According to DFT-PBEsol, LiAgCl$_{2}$ (space group P$\bar{4}$m2, no. 115) has a lowest zone-centre optic mode frequency (negative when imaginary) of 50.47 cm⁻¹, a mean electronic dielectric constant ε$_{∞}$ of 3.230, a mean long-wavelength refractive index of 1.797 and an optical anisotropy Δn (n$_{e}$ − n$_{o}$) of -0.006.
At the hybrid DFT (HSE06) level, TaNiSi (space group F$\bar{4}$3m, no. 216) (under 15 GPa) shows a lowest zone-centre optic mode frequency (negative when imaginary) of 268.4 cm⁻¹.
According to r2SCAN+D4, Cs2AgAs (space group Cmcm) (+4.5% biaxial strain in the (001) plane) has a lowest zone-centre optic mode frequency (negative when imaginary) of 33.98 cm⁻¹, a mean electronic dielectric constant ε$_{∞}$ of 6.215 and a mean long-wavelength refractive index of 2.493.
According to HISS, Hf5Al (space group Cmmm) has a lowest zone-centre optic mode frequency (negative when imaginary) of 102.3 cm⁻¹.
According to PET-MAD-S 1.6 (machine-learned potential), RuIn$_{3}$ (space group P4$_{2}$/mnm, no. 136) (+2.4% [001]/[110] shear strain) has a lowest zone-centre optic mode frequency (negative when imaginary) of 57.94 cm⁻¹.
At the SevenNet-l3i5 (machine-learned potential) level, Nb$_{5}$Ir (space group Cmmm, no. 65) (in the unit cell of V$_{5}$Ir) shows a lowest zone-centre optic mode frequency (negative when imaginary) of 81.44 cm⁻¹.
At the PET-MAD-S 1.6 (machine-learned potential) level, TiTaCSi (space group Pmm2, no. 25) shows a lowest zone-centre optic mode frequency (negative when imaginary) of 96.17 cm⁻¹.
According to SevenNet-l3i5 (machine-learned potential), BaTa$_{2}$O$_{6}$ (space group P$\bar{3}$1m, no. 162) has a lowest zone-centre optic mode frequency (negative when imaginary) of 47.00 cm⁻¹.